Within r2SCAN, Ba2CuScO4 (P4/mmm) (face: (0 0 1)) is found to have a minimum surface energy among terminations of the (001) plane of 0.92 J m⁻² and a Φ_(001) (most stable termination) of 4.06 eV. Within r2SCAN, AlB2-type scandium diboride (P6/mmm) (face: (0 0 1)) is found to have a minimum surface energy among terminations of the (001) plane of 2.58 J m⁻² and a Φ_(001) (most stable termination) of 4.01 eV. pyrochlore lanthanum hafnium oxide (Fd-3m) was studied in r²SCAN+rVV10, where its minimum surface energy among terminations of the (001) plane equals 1.769 J m⁻². Within r2SCAN, Y5Si3 (P6_3/mcm) (face: (0 0 1)) is found to have a minimum surface energy among terminations of the (001) plane of 1.19 J m⁻².